crystal & symmetry & theory & calculated energy gap [eV] \\
\hline
PdCu$_{3}$Br$_{8}$ & No. 12 & HSE06 & 1.9 \\